First-principles data

## NaCaIrH6 [No. 216]
r²SCAN results
ΔH_f: -0.65 eV atom⁻¹

## GePb2Si2C4Sn [No. 1]
LAK results
remark: doubtful: it includes the strain energy of another functional's geometry
ΔH_f: 0.74 eV atom⁻¹

## Zr2Si (dizirconium silicide) [No. 140]
TM results
ΔH_f: -0.91 eV atom⁻¹
measured: formation enthalpy = -50 kcal/mol (CuAl2 type, 298 K)

## KNa2As [Fm-3m]
PET-OMat-S (machine-learned potential) results
ΔH_f: -0.36 eV atom⁻¹

## Ce2TeH4 [R-3m]
MACE-MPA-0 (machine-learned potential) results
ΔH_f: -0.81 eV atom⁻¹

## In2GaAl2N5 [No. 119]
SevenNet-l3i5 (machine-learned potential) results
ΔH_f: -0.59 eV atom⁻¹

## Ge4RuP4 [No. 1]
PBEsol results
ΔH_f: -0.26 eV atom⁻¹

## AgMgInS3 [Cm]
SCAN+rVV10 results
ΔH_f: -0.93 eV atom⁻¹

## Ta2Nb2As5P3 [P1]
HSE06 results
ΔH_f: -0.70 eV atom⁻¹

## AgPt2Cu [No. 47]
PBEsol results
ΔH_f: 0.02 eV atom⁻¹

## CdMgZnTe3 [No. 9]
r²SCAN results
ΔH_f: -0.72 eV atom⁻¹

## HfMo3S6Te2 [P3m1]
BEEF-vdW results
ΔH_f: -0.80 eV atom⁻¹

## AgNiP [No. 216]
HSE06 results
remark: doubtful: it includes the strain energy of another functional's geometry
ΔH_f: 0.14 eV atom⁻¹

## CdHg6Te7 [No. 160]
rev-vdW-DF2 results
remark: doubtful: it includes the strain energy of another functional's geometry
ΔH_f: -0.12 eV atom⁻¹

## MgPb2S3 [No. 71]
MACE-MPA-0 (machine-learned potential) results
ΔH_f: -0.77 eV atom⁻¹

## BaSr2La3N3O3 [No. 8]
vdW-DF2 results
ΔH_f: -2.47 eV atom⁻¹

## MgSn2 [No. 189]
rev-vdW-DF2 results
remark: doubtful: it includes the strain energy of another functional's geometry
ΔH_f: 0.07 eV atom⁻¹

## Y3Sc2InN6 [C2/m]
optB86b-vdW results
remark: doubtful: it includes the strain energy of another functional's geometry
ΔH_f: -1.62 eV atom⁻¹

## Cs2TaNbO6 [Amm2]
MACE-MPA-0+D3(BJ) (machine-learned potential) results
ΔH_f: -2.56 eV atom⁻¹

## LaYAg2 [No. 123]
optPBE-vdW results
ΔH_f: -0.33 eV atom⁻¹

## LaAlF6 [No. 225]
r²SCAN results
ΔH_f: -4.10 eV atom⁻¹

## BaSrCa2Zn2Te6 [No. 38]
r²SCAN results
ΔH_f: -1.48 eV atom⁻¹

## ScWN3 [P21/m]
WC results
remark: doubtful: it includes the strain energy of another functional's geometry
ΔH_f: -1.27 eV atom⁻¹

## SrMgZn2Ge2 [No. 164]
r²SCAN results
ΔH_f: -0.38 eV atom⁻¹

## KNa5H4F2 [No. 8]
WC results
remark: doubtful: it includes the strain energy of another functional's geometry
ΔH_f: -1.02 eV atom⁻¹

## WPt8 [No. 139]
r2SCAN+SOC results
ΔH_f: -0.18 eV atom⁻¹

## ZrZn2Ge [No. 139]
LDA results
ΔH_f: -0.35 eV atom⁻¹

## HfCuGe [No. 194]
AM05 results
remark: doubtful: it includes the strain energy of another functional's geometry
ΔH_f: -0.51 eV atom⁻¹

## Y3ScPt4 [No. 123]
vdW-DF-cx results
ΔH_f: -1.23 eV atom⁻¹

## Ag2GaAl2 [P-3m1]
LDA results
ΔH_f: 0.01 eV atom⁻¹

## BaCaSbBr [No. 166]
PET-OMat-S (machine-learned potential) results
ΔH_f: -1.54 eV atom⁻¹

## Y2Zr4Pt5Rh [No. 139]
r²SCAN results
ΔH_f: -1.08 eV atom⁻¹